| formula | symmetry | system | theory | remark | result |
|---|---|---|---|---|---|
| Si0.5Ge0.5(100), dimers OH-terminated on Si and H-terminated on Ge, alternating sides along the row | - | loss peak (mostly the Ge-H stretch of GeH bonded to Ge and two Si) in the infrared difference spectrum (after less before, reacting groups only, field normal to the surface, 20 cm-1 line width) of the step O-H* + Hf(NMe2)4 → O-Hf(NMe2)3* + HNMe2, supercell cross-section 1.2 nm² | r²SCAN+rVV10 | not checked against measurements; one random arrangement of the alloy; the product may have lower forms | lost infrared intensity, normalised to one cell and quoted for a single line of matching height 33 km/mol |
| V2AlC | P63/mmc | manganese diffusing by the vacancy mechanism, substitutional on the Al site, paired with V_Al | optB86b-vdW on r²SCAN geometries | not checked against measurements | impurity–vacancy binding energy (positive if attractive) -0.06 eV |
| adsorbate-free Ge(001)-(2×1) | - | reaction H2Se(g) → SeH* + H* (dissociative adsorption) at the two atoms of one dimer (bare Ge and bare Ge), periodic surface cell, 2.56 nm² | transition-state theory on r²SCAN+rVV10 | this method missed its lab check on barriers | lg(k/s⁻¹), adsorbed state → TS, at 300 °C 11.1; lg(k/s⁻¹), adsorbed state → TS, at 400 °C 11.3; lg(k/s⁻¹), adsorbed state → TS, at 500 °C 11.4 |
| 4H-SiC(0001), with one H on each top Si atom | - | etch step (*C)3Si• + Br2(g) → (*C)3SiBr + Br(g) (the dangling bond taking Br from Br2), 0.98 nm² cell | rev-vdW-DF2//r²SCAN+rVV10 | not checked against measurements; on the hexagonally stacked one of this polytype's two terraces | energy required to desorb the volatile reaction product 0.45 eV |
| an extra Mg atom in hydrogenated amorphous carbon (a-C:H) with 36% H | - | charge 0, mean over cells' lowest sites | r²SCAN+rVV10 on r²SCAN geometries | not checked against measurements; the glass is a bond-switching model; the glass settled further in some cells | solution energy relative to bulk Mg 0.98 eV; solution energy relative to a free magnesium atom -0.84 eV |
| hydrogenation of the surface acac ligand to Hacac* by H2O*, leaving OH*, on Cu(111) | - | Hacac: acetylacetone (enol), acac: acetylacetonate | r²SCAN+rVV10//rev-vdW-DF2 | the same calculation in rev-vdW-DF2 missed its lab check; a lower minimum lies just before the saddle | activation energy relative to the separately adsorbed reactants 0.11 eV |
| amorphous Ga-Zn oxide (Ga:Zn = 1:2) | - | Ga atom (with a share of the trapped electrons; neighbours O at 1.89, 1.89 and 2.06 Å; nearest metal Zn at 2.52 Å; 1.95 Å from the defect) at an O vacancy (charge 0; the missing O was bonded to 2 Ga and 1 Zn; nearest metals Zn at 1.5 Å, Ga at 1.9 Å, Ga at 2.4 Å, Zn at 3.2 Å and Zn at 3.4 Å) | r2SCAN | a learned potential made the glass | increase in s-electron count within the atomic sphere relative to the same atom without the defect 0.11 |
| bare Ir(111) | - | band of the up-and-down vibration of H bonded to three Ir (one mode per cell) at the reacting site before the step NMe2* + H* → HNMe2 (earlier: HNMe2 dissociates at a bond to H), 1.0 nm² cell | PBEsol | such values missed their lab check in r2SCAN+rVV10 | harm. freq. 1195 cm-1 |
| InMe3 adsorbed on GaAs(110), with one OH on each top Ga and one H on each top As | - | coverage 0.74 per nm², reacted: split into InC2H8O (with H2O from the surface, unbound) and CH3 (on Ga), 1 In-C bond opened | RPBE-D3//r²SCAN+rVV10 | not checked against measurements; the surface is metastable, as it has a lower form; other products may be lower | reactive adsorption energy from the gas (negative if exothermic) -1.55 eV |
| NbP | I41md | substrate-free layer, 1.09 nm thick, parallel to the (112) plane, asymmetric slab of 10 atomic layers, ordered H adlayer of 3.4 atoms/nm² on the Nb-terminated top surface, T = 300 K, transport along [1-10], projected onto atomic spheres | r2SCAN | magnetic here, unlike the bulk, perhaps spuriously; functionals differ widely on its moments | proportion of the total ballistic conductance G_bal in atomic plane 6 from the top (a plane of phosphorus) 0.6 %; proportion of the total ballistic conductance G_bal in atomic plane 7 from the top (a plane of niobium) 9.7 %; proportion of the total ballistic conductance G_bal in atomic plane 8 from the top (a plane of phosphorus) 0.6 %; proportion of the total ballistic conductance G_bal in atomic plane 9 from the top (a plane of niobium) 27.3 %; proportion of the total ballistic conductance G_bal in atomic plane 10 from the top (a plane of phosphorus) 1.6 % |
| gas-phase reaction Ir[MeC(NMe)2](CO)2 + NH2 → Ir(CH3NC(CH3)NCH2)(CO)2 + NH3 | - | Me-amd: N,N'-dimethylacetamidinate | ωB97M-V//ωB97X-D3(BJ) | this method missed its lab check on transition metals' reaction enthalpies | enthalpy of reaction at 298 K -81.9 kJ mol⁻¹; free enthalpy of reaction Δ_rG at 100 °C and 1 bar -76.4 kJ mol⁻¹; free enthalpy of reaction Δ_rG at 200 °C and 1 bar -75.7 kJ mol⁻¹; free enthalpy of reaction Δ_rG at 300 °C and 1 bar -75.1 kJ mol⁻¹; free enthalpy of reaction Δ_rG at 400 °C and 1 bar -74.6 kJ mol⁻¹ |
| amorphous HfAl2O5 | - | reaction Hf-O + NH3 → Hf-NH2 + H-O of one molecule with one Hf-O bond, at one 2.12 Å bond picked as typical, with the attacked Hf bonded to 6 O, and the leaving O to 2 Al and 1 Hf at angles of 117° and 132° to the bond | r²SCAN+rVV10 | barely checked against measurements; a learned potential made the glass; other bonds change too; probably about 0.2 eV too low, to judge by coupled cluster on molecules; the search is unsure in glasses with a metal; includes the molecule's move from another atom, where it may react more easily; the attacked bond doesn't fully break | energy barrier relative to the most stable pre-reaction complex at the bond 2.07 eV |
| KTaO3 | Pm-3m | cubic perovskite structure, in tension along [111], other stresses relaxed | r2SCAN | run without spin, though a magnetic state lies lower at the highest stress; past the first instability in r2SCAN; on a coarse k-mesh that may miss the band edges | band-gap energy at the highest point of the r2SCAN stress–strain curve 0.00 eV |
| amorphous SiO2 with 4.1 OH per nm² | - | band of the bend of OH bonded to Si (the highest in wavenumber of 3 such; one mode per cell) at the reacting site after the step (O)2Hf(NEtMe)2* + H2O → (O)2Hf(NEtMe)(OH)* + HNEtMe (earlier: Hf(NEtMe)4 binds at O-H and loses NEtMe as HNEtMe, then the grafted group loses NEtMe as HNEtMe to another O-H), 1.5 nm² cell | PBEsol | not checked against measurements; one small patch, and a learned potential made the glass; the product may have lower forms | IR band intensity per simulation cell (electric field along the surface normal) 32 km/mol |
| the reaction Hf(N(CH3)2)3Cp(g) + 6 SiH2Cl2(g) → HfSi(s) + 2 SiHCl3(g) + 3 SiCl2(g) + 4 C2H4(g) + 3 HCN(g) + 7 H2(g) | - | - | r²SCAN+rVV10//rev-vdW-DF2 | this method missed its lab check, putting depositions too far uphill | E_elec(products) − E_elec(reactants) 14.07 eV; ΔG at 200 °C with each gas at 1 bar 4.78 eV; ΔG at 300 °C with each gas at 1 bar 3.11 eV; ΔG at 400 °C with each gas at 1 bar 1.43 eV |
| OH⁻ + N(CH3)4⁺ cleavage of SiF3-H at its Si-H bond in water | - | extra explicit H2O: 3, etchant: 1 mol/L, preassociated, mechanism: associative | LC-ωPBE-D3(BJ)/SMD//B3LYP-D4 | this method missed its lab check; the change with temperature is unreliable; another path, with a much lower barrier, may be taken instead | log10 of the per-bond transition state theory rate in s⁻¹ at 80 °C with 1 M preformed etchant complex -2.1 |
| CCC adsorbed on Al-terminated D023-ZrAl3(110) | - | - | rev-vdW-DF2 | - | shortest C-Al distance (adsorbate C, surface Al) 1.99 Å; shortest C-Zr distance (adsorbate C, surface Zr) 2.44 Å; longest C-C bond length in the adsorbate 1.32 Å |
| HfSiO4/Si(001) interface with a nearby oxygen vacancy | - | d = 4.0 Å into a-HfSiO4 from interface #1, Si(001) (upper face)/HfSiO4, site CN = 2 (Hf) + 1 (Si) | HSE06 | one site in one model; the defect moves or rebonds away from this site | total spin moment in charge state +2 0.00 μB; nearest Hf–Hf spacing across the vacancy for q = +2 3.30 Å |
| the first intermediate in the aqueous cleavage of the Si-N bond of SiF3-N(SiH3)2 (a cluster model of silicon nitride) by water (helped by acetic acid) | - | 3 further explicit waters, etchant at 1 mol/L, associative path; at this point: adduct | ωB97M-V/SMD//B3LYP-D4 | - | Si(central)–N(leaving) Wiberg index 0.75; IAO-derived charge of the silicon center 1.97 e; charge of the departing N atom in the intrinsic atomic orbital basis -1.33 e; WBI(Si–O, new bond) 0.59 |
| Si(100)-(2×1), with one Cl on each dimer atom | - | etch step (*Si)2(*SiCl)SiCl + Br(g) → Si-Br-Si, with the radical bridging the two atoms whose bond has parted (Br• breaking the Si-Si dimer bond), 1.18 nm² cell | r²SCAN+rVV10 | other bonds change too; the saddle covers only part of the step; without the halogen atom's spin-orbit coupling | ZPVE correction to the saddle-point energy relative to isolated reactants 0.00 eV |
| amorphous In-Ga-Zn oxide (In:Ga:Zn = 4:1:1) | - | In atom (bonded to 5 O; 3.61 Å from the defect) at an O vacancy (charge +2; the missing O was bonded to 4 In; nearest metals In at 2.0 Å, In at 2.6 Å, In at 2.6 Å, In at 2.7 Å and In at 3.6 Å) | HSE06 on r²SCAN geometries | such values missed their lab check, which had only other elements; a learned potential made the glass; includes a lasting rearrangement of the glass; the sign means little, as η is near 1 | ¹¹⁵In NQCC (C_Q) 84 MHz |
| the reaction CoCp2* → Co(cyclo[CCHCHCHCH])(Cp)* + H* on Co/Si-terminated CoSi(100) precovered with 2.6 N(CH3)2 per nm² | - | 1.56 nm² cell | r²SCAN+rVV10//rev-vdW-DF2 | the same calculation in rev-vdW-DF2 missed its lab check on clean surfaces' barriers; the energy of spin polarization is rev-vdW-DF2's; the slab's lower magnetic state isn't used | reaction barrier measured from the adsorbed reactant 0.24 eV |
| GaS multilayer of 4 layers with stacking sequence AbbA, CaaC, AbbA, BccB | - | stacking sequence read from the bottom up, capital letters denote anions | optB86b-vdW | not checked against measurements | valence band maximum with respect to the top-surface vacuum level -5.903 eV; conduction band edge E_c relative to the vacuum level on the upper side -4.121 eV |
| antipolar o-ZrO2 (Pbca) with 12.5% Y cation substitution compensated by 3.12% vacancies on the O sublattice | - | in-plane cell vectors of the polar phase's (001) plane scaled by 0% biaxial strain, own orientation of lowest energy, one special quasi-random Zr28Y4O62 cell | HSE06 on r²SCAN+rVV10 geometries | not checked against measurements; a more distorted form of the stress-free polar phase is lower | energy above the polar Pca2_1 film -12.8 meV per formula unit |